Calculations on monoclinic TaPCl (Cm) (+2% biaxial strain in the (001) plane, other dimensions held) with LDA yield a N(E) within ~0.2 eV of EF of 0.283 states/eV per atom.
With r2SCAN, we obtain for TiCo3 (Pm-3m) (on the lattice of ZrCo3) (remark: doubtful) a N(E) within ~0.2 eV of EF of 0.748 states/eV per atom, an average vF of 2.673 10⁵ m/s, an electron spin polarization in an energy window around EF of -90.81 %, a Voigt–Reuss–Hill shear modulus of 47.91 GPa, a Young's modulus (Voigt–Reuss–Hill average) of 123.1 GPa and a stiffness matrix element C11 of 114.7 GPa.
With LDA, we obtain for rhombohedral Fe6Si (R-3m) a N(E) within ~0.2 eV of EF of 0.896 states/eV per atom, an electron spin polarization in an energy window around EF of 42.49 % and a maximum spin magnetic moment on a single atom of 2.284 μ_B.
Calculations on tetragonal Ag4SrGe3 (P4/mmm) with LAK yield a N(E) within ~0.2 eV of EF of 0.345 states/eV per atom.
With mTASK, we obtain for tetragonal AlRh2W (P4/mmm) (+2% biaxial strain in the (100) plane, other dimensions held) a N(E) within ~0.2 eV of EF of 0.274 states/eV per atom and an average vF of 6.809 10⁵ m/s.
Calculations on orthorhombic Co5Ti3 (Cmmm) with r2SCAN yield a N(E) within ~0.2 eV of EF of 0.540 states/eV per atom, an electron spin polarization in an energy window around EF of 5.26 % and a maximum spin magnetic moment on a single atom of 1.219 μ_B.
With PBEsol, we obtain for famatinite Cu3SbS4 a N(E) within ~0.2 eV of EF of 0.252 states/eV per atom.
With OFR2, we obtain for tetragonal PdTi (P4/nmm) a N(E) within ~0.2 eV of EF of 1.034 states/eV per atom and an average vF of 2.310 10⁵ m/s.
Calculations on tetragonal NiUP2 (P4/nmm) (+1.5% biaxial strain in the (001) plane) with PBEsol+SOC yield a N(E) within ~0.2 eV of EF of 1.322 states/eV per atom, a maximum spin magnetic moment on a single atom of 0.797 μ_B and a largest single-atom μ_orb (magnitude) of 1.103 μ_B.
With HSE06, we obtain for Hf2In2C (R-3m) (+3% biaxial strain in the (0001) plane, other dimensions held) a N(E) within ~0.2 eV of EF of 0.287 states/eV per atom, a strain-induced change in total energy of 28.37 meV per atom and a mean in-plane normal stress in the tension-positive convention of 7.287 GPa.
With MS-B86bl, we obtain for Co4Al3Si (R3) (+1.8% shear strain between [1-100] and [0001]) a N(E) within ~0.2 eV of EF of 0.744 states/eV per atom.
Calculations on Ba4Mg3Zn (P4/mmm) (+1.2% biaxial strain in the (001) plane) with r2SCAN yield a N(E) within ~0.2 eV of EF of 0.805 states/eV per atom, a strain-induced change in total energy of 0.798 meV per atom and a mean in-plane normal stress in the tension-positive convention of 0.258 GPa.
With PBEsol, we obtain for rhombohedral AlMoO2 (R-3m) (at 16 GPa) a N(E) within ~0.2 eV of EF of 0.227 states/eV per atom and an average vF of 7.119 10⁵ m/s.
Calculations on hexagonal CdPd2 (P63/mmc) with WC yield a N(E) within ~0.2 eV of EF of 0.346 states/eV per atom.
Calculations on tetragonal AlIn2GaN4 (P4/mmm) with r2SCAN yield a N(E) within ~0.2 eV of EF of 0.071 states/eV per atom.
With HSE12, we obtain for MgAu5 (P-62m) a N(E) within ~0.2 eV of EF of 0.212 states/eV per atom.
With PBEsol, we obtain for C15 Mo2Zr (Fd-3m) a N(E) within ~0.2 eV of EF of 0.556 states/eV per atom.
With r2SCAN, we obtain for monoclinic Sn4La3Ge2 (C2/m) (on the lattice of La3Al4Ge2) a N(E) within ~0.2 eV of EF of 0.573 states/eV per atom.
With MS-B86bl, we obtain for tetragonal IrHf2Si2 (P4/mbm) (+4.5% shear strain between [100] and [001]) a N(E) within ~0.2 eV of EF of 0.403 states/eV per atom.
Calculations on orthorhombic Bi2SnMg (Pmmn) with HSE06 yield a N(E) within ~0.2 eV of EF of 0.294 states/eV per atom.
With HSE06, we obtain for tetragonal ScO2 (I41/amd) a N(E) within ~0.2 eV of EF of 0.692 states/eV per atom and a relative energy E_rel (reference: C2/m structure) of 671.1 meV per atom.
Calculations on trigonal NiMnCsCl6 (P312) with PBEsol yield a N(E) within ~0.2 eV of EF of 0.538 states/eV per atom, an electron spin polarization in an energy window around EF of 100 % and a maximum spin magnetic moment on a single atom of 3.653 μ_B.
Calculations on TaW2S2Se4 (P3m1) (at 1 GPa) with r2SCAN+D3(BJ) yield a N(E) within ~0.2 eV of EF of 0.293 states/eV per atom.
With WC, we obtain for tetragonal OsCoYGe2 (I-4m2) a N(E) within ~0.2 eV of EF of 0.444 states/eV per atom.